First-principles data

With r2SCAN+rVV10, we obtain for tetragonal Rb₂HgCdCl₆ in #87 a calculated smallest valence-to-conduction band separation at the same k-point of 1.65 eV and a bandgap calculated with spin–orbit coupling (SOC) of 1.61 eV.
Calculations on monoclinic C₁₈H₁₄N₂ in #15 with r2SCAN+rVV10 yield a shortest C–H bond length of 1.08 angstrom and a shortest C–N bond length of 1.30 angstrom.